DFT results

HF adsorbed on Mo(110) precovered with 10.7 F per nm², 1.12 nm² cell by RPBE//rev-vdW-DF2 (remark: the same calculation in rev-vdW-DF2 missed its lab check on clean surfaces; an adsorbed state may be short-lived; the layer has a lower arrangement that the search missed) -> adsorbate binding energy (negative = attractive) -0.09 eV, change in adsorption energy relative to the clean surface (positive = weaker binding) -0.04 eV
gas-phase dissociation CH2FCHF2⁻ (in loosely held pieces) → CH2FCHF⁻ (as loosely held pieces) + F, parent molecule: 1,1,2-trifluoroethane by ωB97M-V//ωB97X-D3(BJ) (remark: not checked against measurements; the ion is at best metastable) -> E_diss at 0 K 2.49 eV
diamond cubic Si (Fd-3m), Ni on Si's site, charge -2, spin 1, about C3v symmetry, nucleus: Si with 4 Si at 2.35 to 2.36 Å, 6.02 Å from the atom with the most spin, mean of 3 alike by r2SCAN on HSE06 geometries -> spin density integrated over the atom's Voronoi cell 0.011 electrons
wet-etch step in which aqueous HF2⁻ cleaves Si(OH)3-Cl at the Si-Cl bond, 3 additional explicit H₂O, etchant at 1 mol L⁻¹, associative reaction path by PBE0-D3(BJ)/SMD//B3LYP-D4 (remark: this method missed its lab check; the change with temperature is unreliable) -> log10 of the per-bond transition state theory rate in s⁻¹ at 80 °C in 1 M etchant 6.2
the reaction cyclo[C(CH(CH3)2)CH2CH2C(CH3)CHCH]* → cyclo[C(CH(CH3)2)CHCH2C(CH3)CHCH]* + H* on Ru(10-11) by rev-vdW-DF2 (remark: not checked against measurements) -> ΔE of reaction with adsorbates at infinite separation -0.67 eV
near-interface Ge dangling bond with three Ge–Si back bonds in the SiO2/unstrained Si0.75Ge0.25(001) system, 0.5 Å into the Si0.75Ge0.25 from interface 2, total charge +1, reaction: Ge-H + H on an anion → bare Ge + H2 by HSE06 + transition-state theory with a kT/h prefactor (remark: one path at one site in one model; this method missed its lab check) -> log₁₀ of the forward reaction rate (s⁻¹) including zero-point energy at 125 °C 9.1, log₁₀ of the forward reaction rate (s⁻¹) including zero-point energy at 400 °C 10.9, log10 of the ZPE-corrected reverse rate constant in s⁻¹ at 125 °C 10.5, log10 of the ZPE-corrected reverse rate constant in s⁻¹ at 400 °C 11.7
Σ53 (6-41)[11-2] symmetric tilt grain boundary in bcc Ta by RPBE (remark: the same calculation in r2SCAN missed its lab check; may depend on the cell's size) -> specific grain boundary energy 1.341 J m⁻²
amorphous In-Ga oxide (In:Ga = 3:1), H atom (neighbours Ga at 1.55 Å (which has 3 O); nearest O at 2.52 and 2.55 Å) at an O vacancy holding one H (charge -1; as H on metal; the missing O was bonded to 1 In and 2 Ga; nearest metals Ga at 1.7 Å, Ga at 1.9 Å, In at 2.0 Å, In at 3.2 Å and Ga at 3.2 Å) by r²SCAN (remark: such values missed their lab check, which had only other elements; a learned potential made the glass; it may ionize in a larger cell; metals trap two of the electrons, and in HSE06 such forms are almost never as stable as charge +1) -> ²H quadrupolar coupling constant (C_Q) 0.076 MHz, quadrupolar asymmetry parameter η_Q 0.06
3C polytype of SiC (F-43m) with tellurium substituting for 3.7% of the carbon at a dopant density of 1.8×10²¹ cm⁻³, periodic dopants in the neutral charge state, lattice vectors of the r2SCAN-relaxed undoped host, spin-orbit effects omitted by TASK on r2SCAN geometries (remark: not checked against measurements; its carriers just fill a band of the ordered array, and might be free in a random alloy) -> doping shift ΔE_v of the lowest-energy component of the split VB edge -0.477 eV, spectral weight in the lowest-energy level arising from valence band edge splitting 26 %, dopant-induced energy shift of the second-lowest-lying state split from the valence-band edge 0.202 eV, spectral weight of the second-lowest VBM-derived level 70 %
Ni2Si (Pnma), (001) surface plane, outer planes as cut: Ni/Si/Ni/Ni at depths of 0.0/0.6/1.0/1.9 Å, axes: 5.0 × 3.7 × 7.0 Å by rev-vdW-DF2 (remark: not checked against measurements) -> surface formation energy 2.23 J m⁻²
gas-phase dissociation Ti(iPr)(OMe)3⁺ → Ti(iPr)(OMe)2⁺ (rearranged) + OCH3 by ωB97M-V//ωB97X-D3(BJ) (remark: not checked against measurements) -> E_diss at 0 K 3.08 eV
alpha-GaN, Ag(Ga) center, total magnetization (μB): 2 for q = 0, 1 for q = -1 by HISS (remark: such values missed their lab check) -> Franck–Condon relaxation energy in charge state 0 after a vertical transition from charge state -1 0.44 eV, S_HR in charge state 0, from the geometry of charge state -1 10, effective phonon frequency ħΩ for charge state 0 in the 0/-1 configuration coordinate diagram 35 meV, Franck–Condon relaxation energy in charge state -1 after a vertical transition from charge state 0 0.47 eV, S_HR in charge state -1, from the geometry of charge state 0 10, effective phonon frequency ħΩ for charge state -1 in the 0/-1 configuration coordinate diagram 37 meV
amorphous Al2O3 film surface with an areal OH density of 7.2/nm², C6H6 adsorbed, at a gas pressure of 10 Pa, in a 1.11 nm² simulation cell by transition-state theory on ωB97M-V//r2SCAN+rVV10 (remark: not checked against measurements; includes a surface proton's move; one patch of a glass that a learned potential made; the slab has a lower form) -> lg θ_eq for molecular adsorption at 250 °C, with no reactions considered -5.0
amorphous InGaZnO4 (a-InGaZnO4), O atom (bonded to 2 In and 1 Ga at 1.80 to 2.39 Å), pristine, quenched model 3 by r²SCAN (remark: such values missed their lab check; a learned potential made the glass) -> ¹⁷O quadrupole coupling constant (C_Q) 4.35 MHz, quadrupolar asymmetry parameter η_Q 0.67
amorphous In-Ga-Zn-O (In:Ga:Zn = 2:1:2), O atom (bonded to 3 In; to 2 In and 1 Zn without the defect; 3.53 Å from the defect) at an O vacancy (charge +2; the missing O was bonded to 1 In and 3 Zn; nearest metals Zn at 1.8 Å, Zn at 2.7 Å, In at 3.1 Å, Zn at 3.5 Å and Ga at 3.6 Å) by HSE06 on r2SCAN geometries (remark: such values missed their lab check; a learned potential made the glass; includes a lasting rearrangement of the glass; the sign means little, as η is near 1) -> ¹⁷O quadrupole coupling constant (C_Q) -4.89 MHz
bare monoclinic-phase ZrO2 (-111) substrate, N atom (in H6NSi2; bonded to 2 Si, and to Zr of the surface) of reacted trisilylamine (split into SiH3 (on O) and H6NSi2 (on Zr)), surface coverage 0.75 nm⁻² by HSE06 ΔSCF on r2SCAN+rVV10 geometries (remark: not checked against measurements; other products may be lower) -> N 1s core-level shift with respect to N bound to 3 Si atoms in gaseous SiH3(NSi2H6) -2.14 eV